Computed values

| formula | case | theory | N–Ti nearest-neighbour bond length for charge +1 [Å] | off-centre displacement of the N atom at charge +1 [Å] | N–Ti nearest-neighbour bond length for charge 0 [Å] | off-centre displacement of the N atom at charge 0 [Å] |
|---|---|---|---|---|---|---|
| rhombohedral BaTiO$_3$ | N substituting for O | r2SCAN meta-GGA | 2.16 | 0.04 | 2.02 | 0.05 |